First-principles data

According to r2SCAN + SOC, hexagonal Mn3Nb3Ge2Si (P-62m) has a magnetocrystalline anisotropy K of -0.32 MJ/m³ and a magnetocrystalline anisotropy (MCA) of -0.091 meV per magnetic atom.

At the r2SCAN meta-GGA level, rhombohedral Au3LaF12 (R-3c) shows an electric field gradient Vzz at La of -2.83 ×10²¹ V/m², a magnitude of the La quadrupole coupling constant of 14.1 MHz, a highest zero-field quadrupole resonance frequency of the La nuclei of 3.02 MHz, an electric field gradient Vzz at Au of -19.4 ×10²¹ V/m² and an Au quadrupolar asymmetry parameter ηQ of 0.14.

At the r2SCAN meta-GGA level, tetragonal GaIr2Ti3 (P4/mmm) shows an electric field gradient Vzz at Ir of 7.20 ×10²¹ V/m², an Ir quadrupolar asymmetry parameter ηQ of 0.00, a magnitude of the Ir quadrupole coupling constant of 142 MHz and a highest zero-field quadrupole resonance frequency of the Ir nuclei of 71.0 MHz.

At the HSE06 hybrid DFT level, CuMoBr6 (R-3) shows a computed bandgap of 0.31 eV.

At the r2SCAN with HSE06 band edges level, the La_{Ba} defect in cubic SrBa2SeO6 (Fm-3m) (optimal growth conditions for forming the defect) shows an energy of defect formation with the Fermi level at the gap centre of 1.77 eV.

According to r2SCAN with HSE06 band edges, the C_{O} defect in ilmenite-type NbLiO3 (optimal growth conditions for forming the defect) has a formation energy at the VBM for charge state +3 of -5.78 eV, a formation energy at the VBM for charge state 0 of 4.98 eV, a formation energy at the VBM for charge state -1 of 8.52 eV and a formation energy at the VBM for charge state -2 of 11.89 eV.

At the r2SCAN+rVV10 level, the orthorhombic HfSi2 (010)/hexagonal AlN (11-20) interface shows a potential step due to the interface dipole of 1.11 eV.

At the r2SCAN shifted to the HSE06 gap + SOC level, monoclinic Bi2Ba2O2Te3 (C2/m) shows a computed optical absorption onset relative to Eg of 0.06 eV and an α_direct at λ = 589 nm of 43 per μm.